Pd14AgBi (P4/mmm)
functional: DFT-r2SCAN
⟨V_Bader⟩(Pd): 15.5 Å3
⟨V_Bader⟩(Ag): 15.1 Å3
⟨V_Bader⟩(Bi): 17.4 Å3